## amorphous InGaZnO4, Ga atom (bonded to 4 O at 1.80 to 1.92 Å), pristine, quenched model 1
HSE06 on r²SCAN geometries results
remark: such values missed their lab check; a learned potential made the glass
⁷¹Ga QCC (C_Q): 13.1 MHz